DFT results

SCAN predicts that the (100) surface plane of ordered Si$_{0.5}$Ge$_{0.5}$ (Ama2, no. 40) (slab thickness 9.8 Å, H-passivated) (remark: doubtful: it includes the strain energy of another functional's geometry) has a γ (relative to bulk and molecular H$_{2}$) of 0.232 J m⁻².
SCAN gives the (10-10) surface of 2H-SiC (P63mc) (13.3 Å film, hydrogen-capped) (remark: doubtful: it includes the strain energy of another functional's geometry) a γ (relative to bulk and molecular H$_{2}$) of -0.021 J m⁻².
DFT (PBE) predicts that the (111) surface plane of diamond-cubic Ge (slab thickness 19.7 Å, H-passivated) has a γ (relative to bulk and molecular H$_{2}$) of 0.312 J m⁻².